- Ru (#194), Ta_Ru + C_i defect complex, 96 atoms in the defect-free supercell: DFT (r2SCAN) (remark: not checked against measurements; only an order of magnitude, with no vibrational entropy) equilibrium log₁₀[c_pair/(c_1 c_2)] in dilute solution at 100 °C (c_1 and c_2 for unpaired atoms, all concentrations per host atom) 4.1, equilibrium log₁₀[c_pair/(c_1 c_2)] in dilute solution at 400 °C (c_1 and c_2 for unpaired atoms, all concentrations per host atom) 2.6
- Mo (#229), complex of substitutional Cl_Mo with off-centre F_Mo, 108 atoms in the defect-free supercell: RPBE on rescaled r2SCAN geometries (remark: not checked against measurements; may include binding to the vacancy beside F; the two sharing one site, which wasn't tried, may be lower; the interaction reaches far, so further shells and periodic images may matter; only an order of magnitude, with no vibrational entropy) equilibrium log₁₀[c_pair/(c_1 c_2)] in dilute solution at 100 °C (c_1 and c_2 for unpaired atoms, all concentrations per host atom) 21.3, equilibrium log₁₀[c_pair/(c_1 c_2)] in dilute solution at 400 °C (c_1 and c_2 for unpaired atoms, all concentrations per host atom) 11.8
- Cu (#225), Ir_Cu + H_i defect complex, 108 atoms in the defect-free supercell: RPBE on rescaled r2SCAN geometries (remark: not checked against measurements; only an order of magnitude, with no vibrational entropy) equilibrium log₁₀[c_pair/(c_1 c_2)] in dilute solution at 100 °C (c_1 and c_2 for unpaired atoms, all concentrations per host atom) 3.4, equilibrium log₁₀[c_pair/(c_1 c_2)] in dilute solution at 400 °C (c_1 and c_2 for unpaired atoms, all concentrations per host atom) 2.4